DFT (r2SCAN) gives a B–H defect pair (B(Be)–H(i)) in bromellite (beryllia) (q = 0, point group Cs) a H–B bond length at the defect of 1.141 Å and a total magnetic moment (spin contribution) of 0 μ_B.